With PBEsol, we obtain for trigonal Pd₂BiTe₃ [P3̄m1, no. 164] a density of states N(E) averaged over approximately EF ± 0.4 eV of 0.481 states/eV per atom.
With PBEsol, we obtain for AcTlSe2 [R-3m] a hole effective mass mh* harmonically averaged over directions of 0.294 m_0, a modulus of rigidity (Hill average) of 18.94 GPa, a VRH Young's modulus of 48.69 GPa, an elastic stiffness coefficient c11 of 67.81 GPa and an elastic stiffness coefficient c12 of 23.47 GPa.
With HSE06, we obtain for substitutional Zr on the Sc site (site 2 of 2) in trigonal ScInGaN₃ [P3m1, no. 156] (substitution level 1/6) (remark: doubtful: it includes the strain energy of another functional's geometry) a substitution energy of 1.19 eV.
Calculations on a two-dimensional crystal of orthorhombic diphosphorus trisulfide [Pmn2₁, no. 31] (number of layers: 4) with HSE06+D3 yield a computed Eg^dir of 3.476 eV.
With rMS-RPBEl, we obtain for orthorhombic Cu₃Ag₂Zn [Cmmm, no. 65] (remark: doubtful: it includes the strain energy of another functional's geometry) a formation energy of 0.04 eV atom⁻¹.
With HSE06, we obtain for monoclinic CsRbK₂Pd₂Te₄ [C2, no. 5] a computed electronic band gap of 1.10 eV.
Calculations on the (110) surface of ZrRhAs [F-43m] (4.3 Å film) with HLE17 yield an E_vac − E_CBM of 3.97 eV.
Calculations on a (112̄0) slab of trigonal TaNb₂VN₄ [P3m1, no. 156] (7.2 Å thick) with optPBE-vdW yield a computed electronic band gap of 0.00 eV.